Calculated properties

When the reaction Si-O + HCl → Si-Cl + H-O of one molecule with one Si-O bond in low-k organosilicate glass (SiCOH) with a 1:3 CH3:Si ratio (Si₃₀C₁₀O₅₅H₃₀ supercell) (one site selected for low final-state energy, d(Si–O) = 1.63 Å, ∠Si–O–Si = 151°, attacked Si with 3 O and 1 C neighbors, leaving O with 2 Si) is calculated with r²SCAN on r²SCAN+rVV10 geometries (remark: the same calculation in r2SCAN+rVV10 missed its lab check on reaction energies; the glass is a bond-switching model), the ΔE_rxn (vs. free molecule + empty glass, negative = favourable) is -0.22 eV.

We ran optB88-vdW//rev-vdW-DF2 on the reaction AlH2(iPr-amd)* → AlH(iPr-amd)* + H* on Al-terminated θ-CuAl2(001) (iPr-amd: N,N'-diisopropylacetamidinate) (remark: this method puts whole depositions too far uphill) and found that its ΔE of reaction with adsorbates at infinite separation is 0.11 eV.

When the reaction O-H* + Ru(cymene)(chd) → O-Ru(cymene)(chd·H)* (Ru(cymene)(chd) = (1,3-cyclohexadiene)(p-cymene)ruthenium) at a full inhibitor layer of (dimethylamino)trimethylsilane (bound by SiMe3(NMe2) + H* → SiC3H9* + C2H7N; 2.8 per nm²), less one molecule per cell, on amorphous SiO2 with 4.1 OH per nm² (1.45 nm² cell) is calculated with optB88-vdW//r²SCAN+rVV10 (remark: not checked against measurements; one patch of a glass that a learned potential made; the slab has a lower form), the reaction energy from the separated reactants to the adsorbed products is -0.44 eV.

We ran RPBE//rev-vdW-DF2 on the elementary step HCOOH* + * → CHOH* + O* on Ru(101̄1) (remark: not checked against measurements) and found that its ΔE of reaction with adsorbates at infinite separation is -0.75 eV.

We ran r²SCAN+rVV10 on the reaction Cl* + H* → HCl(g) (recombinative desorption) at neighbouring atoms of two dimers in one row (Si-Cl and Si-H) on otherwise H-covered Si(001)-2×1 at ε∥ = +3.0% (periodic surface cell, 2.51 nm²) (remark: not checked against measurements) and found that its ΔE_rxn (separated products) is 3.11 eV, its surface reaction energy excluding product desorption is 2.90 eV and its product desorption energy is 0.21 eV.

We ran r²SCAN+rVV10 on the reaction Al (adatom) + As (top layer) → Al (top layer) + As (adatom) (an adatom's exchange into the top layer) on clean Si(001)-2×1, with its top layer of As (2.36 nm² cell) (remark: not checked against measurements) and found that its energy of the products relative to the reactants is 0.46 eV.

We ran r²SCAN+rVV10 on the ligand transfer Cl* + Zn(C2H5)2 → C2H5* + ZnCl(C2H5), which hands C2H5 to a top Cu atom (originally bonded to 4 Cl) on (001) CuCl₂ (1.67 nm^2 surface supercell) (remark: not checked against measurements; a lower magnetic state may exist; the product has a lower form) and found that its reaction energy ΔE = E(separated products) − E(separated reactants) is 0.52 eV and its E_des of the gaseous product is 1.31 eV.

We ran HSE06-D3(BJ)//r²SCAN+rVV10 on the reaction [C2H2N3]* + HfCp(NMe2)3 → NMe2* + [C2H2N3]Hf(C5H5)(NMe2)2 (HfCp(NMe2)3 = (cyclopentadienyl)tris(dimethylamido)hafnium) at a full inhibitor layer of 1,2,4-triazole (bound by triazole + NH2* → C2H2N3* + NH3; 3.4 per nm²), less one molecule per cell, on a-Si₃N₄ with 4.3 NH₂/nm² and 4.3 NH/nm² (simulation cell cross-section 1.16 nm²) (remark: not checked against measurements; its edge-sharing tetrahedra may be unusually reactive; one patch of a glass that a learned potential made; the slab has a lower form) and found that its reaction energy from the separated reactants to the adsorbed products is -1.38 eV and its net reaction energy with reactants and products at infinite separation is -0.73 eV.

We ran rev-vdW-DF2 on the reaction CH3CCHCCH3* → CH3CCHCCH2* + H* on Al/Ir-terminated IrAl(110) (remark: not checked against measurements) and found that its ΔE of reaction with adsorbates at infinite separation is 0.30 eV.

When the reaction Si-H + H2 → Si-H + H2 of one molecule with one Si-H bond in amorphous SiCN:H dielectric whose H atomic fraction is 39% (represented by Si₃₆N₂₂C₂₈H₅₄) (attack at Si bearing 1 H, 2 N and 1 C, leaving H attached to 1 Si, at one 1.49 Å bond selected for a low-energy TS) is calculated with PBE0-D3(BJ) on r²SCAN+rVV10 geometries (remark: the same calculation in r2SCAN+rVV10 missed its lab check on reaction energies; the glass is a bond-switching model; an exchange, so it measures only a rearrangement of the glass), the reaction energy ΔE (from the isolated molecule and bare glass, byproduct released as gas, negative if favorable) is 0.00 eV.

We ran r²SCAN+rVV10//rev-vdW-DF2 on the reaction SiHCH3* → CH3* + SiH* on Si-terminated Mo3Si(110) (remark: not checked against measurements) and found that its ΔE of reaction with adsorbates at infinite separation is 0.38 eV.

We ran RPBE//rev-vdW-DF2 on the surface reaction cyclo[CCHCH₂CHCHCH](ads) → cyclo[CCHCHCHCHCH](ads) + H(ads) on Co(0001) (remark: not checked against measurements) and found that its ΔE of reaction with adsorbates at infinite separation is -0.34 eV.

When the reaction SiH2F2* → SiHF2* + H* on Si-terminated NiSi2(111) is calculated with r²SCAN+rVV10//rev-vdW-DF2 (remark: not checked against measurements), the ΔE of reaction with adsorbates at infinite separation is -0.85 eV.

We ran optB88-vdW//rev-vdW-DF2 on TiI₃(ads) → TiI₂(ads) + I(ads) on Ti₅Si₃(0001) with mixed Si/Ti termination (remark: this method puts whole depositions too far uphill; the program warned about an electronic state) and found that its ΔE of reaction with adsorbates at infinite separation is -0.53 eV.

When the reaction CHCHNH2* → CHCHNH* + H* on Al/Ni-terminated NiAl(110) is calculated with rev-vdW-DF2 (remark: not checked against measurements), the ΔE of reaction with adsorbates at infinite separation is -0.29 eV.

We ran r²SCAN on r²SCAN+rVV10 geometries on the reaction Si-C + H2O → Si-OH + H-C of one molecule with one Si-C bond in hydrogenated amorphous silicon carbide (a-SiC:H, 42 at.% H, Si₄₀C₄₄H₆₀ cell) (minimum encountered when sampling such bonds) (remark: the same calculation in r2SCAN+rVV10 missed its lab check on reaction energies; the glass is a bond-switching model) and found that its ΔE_rxn (vs. free molecule + empty glass, negative = favourable) is -1.51 eV.